DFT results

Formula	Symmetry	System	observed	Theory	Result
bronze-phase titanium dioxide	-	+0.5% uniaxial strain along [100]	TiO2 (TiO2 (B), C2/m): band gap 3.0 eV (n-type)	DFT-PBEsol	computed bandgap 2.78 eV
cubic ScZrP2 (scandium zirconium phosphide)	Fd-3m	-	-	DFT-PBEsol	average volume per atom 17.9 Å³/atom